{"compound": "orthorhombic FeNi2", "space_group": "Immm", "method": "r²SCAN", "density [g/cm³]": 8.76, "energy above competing phases [meV/atom]": 37, "cohesive energy [eV/atom]": 4.74, "states at Fermi level [per eV per atom]": 0.63, "experimental value": "FeNi2 (awaruite, Pm-3m): density = 8.1 g/cm³ (natural mineral, specific gravity, minor Co, S and SiO2)"}
{"compound": "tetragonal AlLu2Ru", "space_group": "P4/mmm", "method": "r²SCAN", "mean linear thermal expansion at 300 K in the full quasi-harmonic approximation by r2SCAN [10⁻⁶/K]": 9.6, "share of the positive part of the expansion at 300 K that modes with a negative Grüneisen parameter cancel, by r2SCAN [%]": 0.00, "lowest thermal expansion in any direction at 300 K by r2SCAN [10⁻⁶/K]": 6.7, "highest thermal expansion in any direction at 300 K by r2SCAN [10⁻⁶/K]": 14.3}
{"compound": "orthorhombic MgO7V3", "space_group": "Pnma", "method": "r²SCAN+U", "density [g/cm³]": 3.65, "energy above competing phases [meV/atom]": 30}
{"compound": "monoclinic Cu3Ir8Li4Sb4Sc3Sn6Zr7", "space_group": "Cm", "method": "r²SCAN", "electronic permittivity by r2SCAN": 18.80}
{"compound": "rhombohedral O12SnV4", "space_group": "R-3", "method": "r²SCAN", "volume [Å³ per atom]": 16}
{"compound": "orthorhombic C2HfTa2", "space_group": "Fddd", "system": "(012) slab", "method": "r²SCAN", "work function [eV]": 3.6}
{"compound": "trigonal B2Ir9La4", "space_group": "P-3m1", "method": "r²SCAN+rVV10", "volume [Å³ per atom]": 17}
{"compound": "TaMo2Te5I", "space_group": "Pmmn", "system": "(010) surface", "method": "r²SCAN", "ionization potential [eV]": 4.7}
{"compound": "Rb2CdO2", "space_group": "P-62m", "method": "r²SCAN", "density [g/cm³]": 4.30, "energy above competing phases [meV/atom]": 245, "cohesive energy [eV/atom]": 2.65}
{"compound": "Zr12CdTlC6Te4", "space_group": "Amm2", "method": "r²SCAN", "volume [Å³ per atom]": 18}
{"compound": "monoclinic Ni9O12Rh2", "space_group": "C2/m", "method": "r²SCAN+U", "net magnetic moment [μB per atom]": 0.0}
{"compound": "hexagonal As7Ca2Li3Rh9", "space_group": "P-6", "method": "r²SCAN+rVV10", "formation energy [eV per atom]": -0.8}
{"compound": "tetragonal calcium metaborate (CaB2O4)", "space_group": "I422", "method": "r²SCAN", "calculated band gap [eV]": 5.9}
{"compound": "tetragonal BFe4Sn2", "space_group": "I4/mcm", "method": "r²SCAN", "volume [Å³ per atom]": 14}
{"compound": "rhombohedral scandium oxyfluoride (ScOF)", "space_group": "R-3m", "method": "r²SCAN+rVV10", "bulk modulus [GPa]": 173}
{"compound": "Ni2Zn2Ge", "space_group": "P-3m1", "system": "(01-11) surface, no spin", "method": "r²SCAN", "work function [eV]": 4.5}
{"compound": "Y2Te3", "space_group": "Ia-3", "method": "r²SCAN+rVV10", "volume [Å³ per atom]": 36}
{"compound": "monoclinic Al2C3Y2", "space_group": "C2/m", "method": "r²SCAN", "formation energy [eV per atom]": -0.4}
{"compound": "rhombohedral Te2TlY", "space_group": "R-3m", "method": "r²SCAN+rVV10", "density [g/cm³]": 6.65, "energy above competing phases [meV/atom]": -55, "cohesive energy [eV/atom]": 4.15, "experimental value": "density = 6.49 g/cm³ (α-NaFeO2 type, X-ray density)"}
{"compound": "monoclinic AgAu5In2Pd10Ti2", "space_group": "C2/m", "method": "r²SCAN", "net magnetic moment [μB per atom]": 0.0}
{"compound": "rhombohedral KLaTe2", "space_group": "R-3m", "method": "r²SCAN", "formation energy [eV per atom]": -1.8}
{"compound": "rhombohedral yttrium orthoaluminate (YAlO3)", "space_group": "R-3c", "method": "r²SCAN", "net magnetic moment [μB per atom]": 0.0}
{"compound": "cubic Co2GeHf", "space_group": "Fm-3m", "system": "compare: mixture", "method": "LDA", "volume in LDA [Å³ per atom]": 12.76, "formation energy in LDA [eV per atom]": -0.500, "largest moment on an atom in LDA [μB]": 0.71}
{"compound": "Pb3O2(OH)2", "space_group": "I-4", "method": "HSE", "calculated least direct gap [eV]": 3.50}
{"compound": "rhombohedral potassium niobium oxide", "space_group": "R3m", "method": "r²SCAN+rVV10", "net magnetic moment [μB per atom]": 0.0}
{"compound": "triclinic Mg8MoSb15Sn7Te", "space_group": "P1", "method": "mBJ", "calculated band gap in mBJ [eV]": 0.33}
{"compound": "monoclinic Al8AsP7", "space_group": "P2/m", "method": "r²SCAN", "volume [Å³ per atom]": 21}
{"compound": "trigonal In2Rh2Sn", "space_group": "P-3m1", "system": "(01-11) slab", "method": "r²SCAN", "adsorption energy of H by r2SCAN [eV]": -0.28, "adsorption energy of S by r2SCAN [eV]": -0.80, "adsorption energy of H less that of S by r2SCAN [eV]": 0.52}
{"compound": "monoclinic As27B26Ga", "space_group": "C2", "method": "r²SCAN", "net magnetic moment [μB per atom]": 0.0}
{"compound": "AcVO4", "space_group": "Pnma", "system": "no spin", "method": "r²SCAN", "calculated least direct gap [eV]": 4.17}
{"compound": "pyrochlore Er2O7Pt2", "method": "r²SCAN", "volume [Å³ per atom]": 12}
{"compound": "monoclinic GaSi5Ta3", "space_group": "C2", "system": "(111) slab", "method": "r²SCAN", "surface energy [J/m²]": 2.2}